Calculated properties

crystal  symmetry  case  experimental value  method  remark  result
cubic perovskite IrO3Sr  -  -  -  vdW-DF-C09  -  ΔE_f -1.90 eV atom⁻¹
cubic BaZrO3  Pm-3m  -1.5% biaxial strain in the (001) plane  unstrained BaZrO3 (cubic perovskite, Pm-3m): density = 6.23 g/cm³ (theoretical density)  PBE  -  crystallographic density D_x 6.174 g/cm³; mean nearest-neighbour distance 2.269 Å; shortest Ba–neighbor distance in the first coordination shell 2.950 Å; d_max from Ba to its first coordination shell 2.986 Å; lattice strain Δd/d_0 of the (001) planes 0.862 %
Ge3SSe2  Immm  -  -  PET-OMat-S (machine-learned potential)  -  lowest ω_opt(Γ) (< 0 if imaginary) -126.4 cm^-1
ZnP2O6  Cc  -1% uniaxial strain along [100]  -  HSE06@PBE  -  computed min. direct gap 6.889 eV
Sb4Si2Sr3  C2/c  -  -  PBEsol+D3  doubtful: it includes the strain energy of another functional's geometry  ΔE_f -0.68 eV atom⁻¹
SrMgOTe  Cmcm  -  -  SevenNet-l3i5 (machine-learned potential)  -  volume 23.6 Å3/atom
O5SbTa  Pmc21  -  -  PET-MAD-S 1.6 (machine-learned potential)  without LO-TO splitting  ω_max(Γ) 976 cm^-1
BaMn7O12  Im-3  -  -  PBE+U  -  computed band gap on the k-point mesh, which may exceed the true gap (0 if below 0.1 eV) 0.00 eV